First-principles data

Q: What does HISS give for H_i in a-In-Ga-Zn-O (In:Ga:Zn = 2:2:1) (realization no. 4 of the 168-atom cell, electron chemical potential at the CBM, atomic reference ½H₂) (remark: a learned potential made the glass; not checked against measurements)?
A: The formation energy of the energetically most favourable site, charge +1 is -0.61 eV and the formation energy at the most stable site in charge state -1 (hydride only at charge -1) is 0.04 eV.

Q: What does r²SCAN give for an interstitial phosphorus atom in Pt (Fm3̄m, no. 225) (preferred site, P with 6 Pt nearest neighbors, PH₃ as P source and H₂ as by-product) (remark: not checked against measurements; run without spin, though r2SCAN would give the crystal moments)?
A: The E_sol (no ZPE) is 0.52 eV and the E_sol (with ZPE) is 0.36 eV.

Q: What does HSE06 on r2SCAN geometries give for an isolated Ir atom dissolved in low-density a-SiO₂ (charge state q = +2, electron chemical potential at midgap, average over the cells' most stable sites) (remark: not checked against measurements; the glass is a bond-switching model)?
A: The solution energy relative to an isolated Ir atom is 0.69 eV.

Q: What does harmonic transition-state theory on optB88-vdW//rev-vdW-DF2 give for ScBr₃* → ScBr₂* + Br* on the Sc/Si-terminated ScSi(010) surface (lattice constants c < a < b) (remark: the same calculation in rev-vdW-DF2 missed its lab check on barriers)?
A: The 200 °C forward rate constant, log10(k/s⁻¹) is 5.8, the 300 °C forward rate constant, log10(k/s⁻¹) is 7.0, the 400 °C forward rate constant, log10(k/s⁻¹) is 7.9, the log10 of the reverse rate constant in s⁻¹ at 300 °C, per site at unit coverages is 11.0 and the log10 of the fraction of gas-phase collisions with the surface that lead to reaction at 300 °C is 0.0.

Task: estimate the transition-state theory with Eckart tunneling on PW6B95-D3(BJ)//ωB97X-D3(BJ) result for the gas-phase protolysis SiI2(OCH3)2 + HI → SiI3OCH3 + CH3OH (remark: the same calculation in ωB97M-V missed its lab check on rates).
Answer: base-10 logarithm of the limiting high-pressure rate constant k_∞ in cm³ molecule⁻¹ s⁻¹ at 100 °C -25.9, base-10 logarithm of the limiting high-pressure rate constant k_∞ in cm³ molecule⁻¹ s⁻¹ at 200 °C -23.4, base-10 logarithm of the limiting high-pressure rate constant k_∞ in cm³ molecule⁻¹ s⁻¹ at 300 °C -21.8 and base-10 logarithm of the limiting high-pressure rate constant k_∞ in cm³ molecule⁻¹ s⁻¹ at 400 °C -20.6

Q: What does HSE06 give for a boron monovacancy neighboring an interstitial hydrogen atom in BN (F4̄3m, no. 216) (charge +1, spin 3/2, about C3v symmetry, nucleus: H with 1 N at 1.03 Å, part of the defect, 2.04 Å from the atom with the most spin) (remark: a state with opposed spins is lower; not HSE06's ground state)?
A: The isotropic ¹H HFCC a_iso is -2.97 MHz, the ¹H anisotropic hyperfine constant b (A∥ = a + 2b) is 4.68 MHz, the spin density integrated over the atom's Voronoi cell is 0.082 electrons, the s contribution to the site's PAW-sphere spin magnetisation is -0.002 electrons and the integrated p spin density inside the atomic PAW sphere is 0.009 electrons.

Task: estimate the r²SCAN result for Ag on Al's site in alpha-Al2O3 (R-3c) (net spin 2 μB at charge 0 and 1 μB at charge -1) (remark: such energies were too low in their lab check).
Answer: E_em for electron capture at q = 0 (vertical, if radiative) 3.62 eV, vertical photoionization energy for electron emission from charge state -1 5.79 eV, vertical emission energy for radiative hole capture at charge state -1 1.36 eV and Franck-Condon photoionization energy for hole release from charge 0 3.53 eV

Task: estimate the HSE06 result for scandium replacing hafnium in hafnon (HfSiO₄) (charge 0, spin 1/2, about C1 symmetry, nucleus: O with 1 Si at 1.63 Å, 1 Sc at 2.17 Å and 1 Hf at 2.20 Å, 2.62 Å from the atom with the most spin) (remark: a lower, rearranged state exists; the sign means little, as η is near 1).
Answer: ¹⁷O quadrupolar coupling constant C_Q 3.19 MHz and quadrupole asymmetry parameter 0.96